First-principles data

When La3Ag3Bi4 (I-43d) is calculated with r2SCAN+rVV10, the electrons per atom (filled shells, Bi 6s) is 1.7, the band centre from the valence band top (filled shells, Bi 6s) is -10.69 eV, the electrons per atom (filled shells, Bi 6p) is 3.7 and the band centre from the valence band top (filled shells, Bi 6p) is -2.04 eV.
We ran r²SCAN on PuGa3 (P63/mmc) and found that its electrons per atom (filled shells, Pu 6d) is 2.7, its band centre from the Fermi level (filled shells, Pu 6d) is -2.86 eV, its electrons per atom (filled shells, Pu 5f) is 5.4, its band centre from the Fermi level (filled shells, Pu 5f) is -0.85 eV, its electrons per atom (filled shells, Ga 4s) is 1.0 and its band centre from the Fermi level (filled shells, Ga 4s) is -5.89 eV.
When Ba6OSe3S2 (C2/m) is calculated with r2SCAN+rVV10, the electrons per atom (filled shells, S 3p) is 5.4 and the band centre from the valence band top (filled shells, S 3p) is -1.15 eV.
When Ca2Cu4AuAs3 (P-4m2) is calculated with r²SCAN, the electrons per atom (filled shells, As 4p) is 4.4 and the band centre from the Fermi level (filled shells, As 4p) is -3.63 eV.
We ran r²SCAN on YPdPt2Ge2 (P-3m1) and found that its electrons per atom (filled shells, Y 4d) is 2.0, its band centre from the Fermi level (filled shells, Y 4d) is -2.98 eV, its electrons per atom (filled shells, Pd 4d) is 9.3, its band centre from the Fermi level (filled shells, Pd 4d) is -3.40 eV, its electrons per atom (filled shells, Pt 5d) is 9.0 and its band centre from the Fermi level (filled shells, Pt 5d) is -4.10 eV.
We ran r2SCAN+rVV10 on C9H10ClF2NPd (P-1) and found that its electrons per atom (filled shells, N 2p) is 3.1, its band centre from the valence band top (filled shells, N 2p) is -5.34 eV, its electrons per atom (filled shells, H 1s) is 0.7, its band centre from the valence band top (filled shells, H 1s) is -5.67 eV, its electrons per atom (filled shells, Pd 4d) is 8.9 and its band centre from the valence band top (filled shells, Pd 4d) is -1.45 eV.
When C17H16N4O2 (P-1) is calculated with r2SCAN+rVV10, the electrons per atom (filled shells, C 2p) is 2.7, the band centre from the valence band top (filled shells, C 2p) is -4.57 eV, the electrons per atom (filled shells, H 1s) is 0.7, the band centre from the valence band top (filled shells, H 1s) is -5.47 eV, the electrons per atom (filled shells, O 2p) is 4.1 and the band centre from the valence band top (filled shells, O 2p) is -4.49 eV.
We ran r²SCAN on LaO(NO3) (Pmmn) and found that its electrons per atom (filled shells, O 2p) is 4.5 and its band centre from the valence band top (filled shells, O 2p) is -2.67 eV.